{"compound": "Cu1 O4 Zn3", "space_group": "C2/m, #12", "system": "-0.5% biaxial strain in the (001) plane", "method": "DFT (LDA)", "longest Cu–neighbour distance in the first coordination sphere [Å]": 1.975, "out-of-plane strain ε_⊥ for the (001) orientation [%]": 0.595}
{"compound": "Al2 C4 Nb3 Ti3", "space_group": "P-3m1, #164", "method": "SevenNet-l3i5 (machine-learned potential)", "heat of formation [eV/atom]": -0.73}